First-principles data

compound & space group & functional & remark & formation energy [eV per atom] \\
\hline
Rb₂GeBr₄ & I4/mmm, tetragonal & DFT (LDA) & doubtful: it includes the strain energy of another functional's geometry & -1.50 \\